{"formula": "adsorbate-free Al (111) facet", "case": "C atom (bonded to H and 2 O, and to Al of the surface) of intact adsorbed HCOOH, adsorbate coverage of 0.91 per nm²", "xc": "r²SCAN on r²SCAN+rVV10 geometries", "ground-state QTAIM charge of C [e]": 0.35, "Bader charge on C in the core-hole state, including the charge of the hole [e]": -0.28, "adsorbate Bader electron gain in the core-hole state (overstates charge transfer)": 0.50}
{"formula": "pristine (-111) facet of m-HfO2", "case": "C atom (bonded to O and Co, and to O of the surface) of intact adsorbed dicobalt hexacarbonyl tert-butylacetylene, adsorbate coverage of 0.76 per nm²", "xc": "r²SCAN on r²SCAN+rVV10 geometries", "remark": "at best metastable, as a reacted form is lower", "ground-state QTAIM charge of C [e]": 1.33}
{"formula": "amorphous SiO2 bearing 2.1 trimethylsiloxy (OSiMe3) groups and 2.1 OH per nm²", "case": "C atom (in C3H6O2; bonded to 2 H and 2 C) of reacted EtCOOH (turned into C4H9O2 (with CH3 from the slab, on Si)), adsorbate coverage of 0.69 per nm²", "xc": "r²SCAN on r²SCAN+rVV10 geometries", "remark": "one small patch, and a learned potential made the glass; the surface is metastable, as it has a lower form; other products may be lower", "ground-state QTAIM charge of C [e]": 0.07, "Bader charge on C in the core-hole state, including the charge of the hole [e]": -1.07, "adsorbate Bader electron gain in the core-hole state (overstates charge transfer)": 0.23}
{"formula": "clean amorphous Al2O3 surface", "case": "C atom (in C2H6Ga; bonded to 3 H and Ga; one of 2 alike) of reacted GaMe3 (split into C2H6Ga (on O) and CH3 (on Al)), adsorbate coverage of 0.90 per nm²", "xc": "r²SCAN on r²SCAN+rVV10 geometries", "remark": "one small patch, and a learned potential made the glass; other products may be lower", "ground-state QTAIM charge of C [e]": -0.45, "Bader charge on C in the core-hole state, including the charge of the hole [e]": -1.25, "adsorbate Bader electron gain in the core-hole state (overstates charge transfer)": 0.14}
{"formula": "NiSi(010) (clean surface, Pnma indexing, b = shortest axis)", "case": "C atom (bonded to 3 H and Si; one of 3 alike) of intact adsorbed SiMe3(OH), adsorbate coverage of 0.89 per nm²", "xc": "r²SCAN on r²SCAN+rVV10 geometries", "remark": "the thin slab distorts; the surface is metastable, as it has a lower form", "ground-state QTAIM charge of C [e]": -0.81, "max–min spread in initial-state C 1s chemical shifts among like atoms [eV]": 0.17}
{"formula": "bare TiSi2 (001) substrate (C54 phase)", "case": "C atom (bonded to 4 C) of intact adsorbed dicobalt hexacarbonyl tert-butylacetylene, adsorbate coverage of 0.64 per nm²", "xc": "r²SCAN on r²SCAN+rVV10 geometries", "remark": "the thin slab distorts; the surface is metastable, as it has a lower form; partly dissociated, with a bond stretched by over 18%; a charge-transfer final state, so the main line may lie higher", "Bader charge on C in the core-hole state, including the charge of the hole [e]": -0.98, "adsorbate Bader electron gain in the core-hole state (overstates charge transfer)": 0.80}
{"formula": "adsorbate-free Rh (111) facet", "case": "C atom (in CH2O; bonded to 2 H and O, and to Rh of the surface) of the adsorbed product of the step OMe* → H2C=O* + H* (earlier: OMe is adsorbed alone), adsorbate coverage of 1.01 per nm²", "xc": "r²SCAN on r²SCAN+rVV10 geometries", "remark": "the product may have lower forms", "ground-state QTAIM charge of C [e]": 0.48, "Bader charge on C in the core-hole state, including the charge of the hole [e]": -0.50, "adsorbate Bader electron gain in the core-hole state (overstates charge transfer)": 0.84}
{"formula": "pristine (-111) facet of m-ZrO2", "case": "C atom (in C12H10Co2O6; bonded to O and Co; one of 5 alike) of reacted dicobalt hexacarbonyl tert-butylacetylene (rearranged), adsorbate coverage of 0.75 per nm²", "xc": "r²SCAN on r²SCAN+rVV10 geometries", "remark": "other products may be lower; less sure, as electrons probably drifted into a level that the hole pulls down", "Bader charge on C in the core-hole state, including the charge of the hole [e]": 0.45, "adsorbate Bader electron gain in the core-hole state (overstates charge transfer)": 0.17}
{"formula": "adsorbate-free Ir (111) facet", "case": "C atom (bonded to 3 H and C) of intact adsorbed (1,3-cyclohexadiene)(methylcyclopentadienyl)iridium, adsorbate coverage of 0.98 per nm²", "xc": "r²SCAN on r²SCAN+rVV10 geometries", "remark": "partly dissociated, with a bond stretched by over 18%", "ground-state QTAIM charge of C [e]": -0.02}
{"formula": "hydroxylated anatase TiO2(001), with 4.7 terminal OH per nm²", "case": "C atom (bonded to 3 H and N; one of 8 alike) of intact adsorbed Hf(NMe2)4, coverage 0.78 per nm²", "xc": "r²SCAN on r²SCAN+rVV10 geometries", "remark": "the real surface's full reconstruction is left out; at best metastable, as a reacted form is lower", "ground-state QTAIM charge of C [e]": 0.40, "Bader charge on C in the core-hole state, including the charge of the hole [e]": -0.76, "adsorbate Bader electron gain in the core-hole state (overstates charge transfer)": 0.22, "max–min spread in initial-state C 1s chemical shifts among like atoms [eV]": 0.73}
{"formula": "4H-SiC", "sg": "P63mc", "case": "S on C's site next to a vacancy of Si, 4H polytype, charge -2, on the Si site with 4 C at 1.88 to 1.89 Å and the C site with 4 Si at 1.88 to 1.90 Å", "xc": "r2SCAN meta-GGA", "average Bader charge of 3 C atoms 2.4 Å from the defect center [e]": -2.62, "average Bader charge of 3 Si atoms 2.6 Å from the defect center [e]": 2.68, "net Bader charge of one silicon atom located 3.1 Å from the centre of the defect [e]": 2.75, "average Bader charge of 5 Si atoms 3.2 Å from the defect center [e]": 2.74, "average Bader charge of 3 Si atoms 3.7 Å from the defect center [e]": 2.75}
{"formula": "hydroxylated wurtzite ZnO(10-10), with 3.0 terminal OH, 3.0 bridging OH and 3.0 H2O per nm²", "case": "C atom (in C6H18N3Sn; bonded to 3 H and N; one of 6 alike) of the adsorbed product of the step O-H* + Sn(NMe2)4 → O-Sn(NMe2)3* + HNMe2, coverage 0.75 per nm²", "xc": "r²SCAN on r²SCAN+rVV10 geometries", "remark": "the product may have lower forms", "ground-state QTAIM charge of C [e]": 0.39, "Bader charge on C in the core-hole state, including the charge of the hole [e]": -0.74, "adsorbate Bader electron gain in the core-hole state (overstates charge transfer)": 0.12, "max–min spread in initial-state C 1s chemical shifts among like atoms [eV]": 0.47}
{"formula": "Si0.5Ge0.5(100)-(2×1), with one Cl on each dimer atom", "case": "C atom (in C2H6Ga; bonded to 3 H and Ga; one of 2 alike) of reacted GaMe3 (split into C2H6ClGa (with Cl from the slab, on Cl) and CH3 (on Ge)), coverage 0.82 per nm²", "xc": "r²SCAN on r²SCAN+rVV10 geometries", "remark": "one random arrangement of the alloy; other products may be lower", "ground-state QTAIM charge of C [e]": -0.39, "Bader charge on C in the core-hole state, including the charge of the hole [e]": -1.21, "adsorbate Bader electron gain in the core-hole state (overstates charge transfer)": 0.18, "max–min spread in initial-state C 1s chemical shifts among like atoms [eV]": 0.05}
{"formula": "Ru(0001), with a full layer of H in fcc hollows", "case": "C atom (in C8H23N2Si; bonded to 3 H and C; 3.9 Å above the adsorbate-free surface's top heavy atom; one of 2 alike) of reacted SiH2(NEt2)2 (turned into C8H23N2Si (with H from the slab, on Ru)), coverage 0.63 per nm²", "xc": "r²SCAN on r²SCAN+rVV10 geometries", "remark": "other products may be lower; the hole is probably overscreened in this small cell", "Bader charge on C in the core-hole state, including the charge of the hole [e]": -1.11, "adsorbate Bader electron gain in the core-hole state (overstates charge transfer)": 0.35}
{"formula": "H-terminated Si(100)-(2×1) (one H per dimer atom)", "case": "C atom (in C5HCuF6O2; bonded to H and 2 C) of the adsorbed product of the step Si-H* + Cu(hfac)2 → Si-Cu(hfac)* + Hhfac, adsorbate coverage of 0.85 per nm²", "xc": "r²SCAN on r²SCAN+rVV10 geometries", "remark": "the product may have lower forms", "ground-state QTAIM charge of C [e]": -0.01, "Bader charge on C in the core-hole state, including the charge of the hole [e]": -1.21, "adsorbate Bader electron gain in the core-hole state (overstates charge transfer)": 0.23}
{"formula": "adsorbate-free Mo (110) facet", "case": "C atom (bonded to H, 2 C and Ru; one of 4 alike) of intact adsorbed (2,4-dimethylpentadienyl)(ethylcyclopentadienyl)ruthenium, adsorbate coverage of 0.89 per nm²", "xc": "r²SCAN on r²SCAN+rVV10 geometries", "remark": "partly dissociated, with a bond stretched by over 18%; a charge-transfer final state, so the main line may lie higher", "Bader charge on C in the core-hole state, including the charge of the hole [e]": -1.25, "adsorbate Bader electron gain in the core-hole state (overstates charge transfer)": 0.80}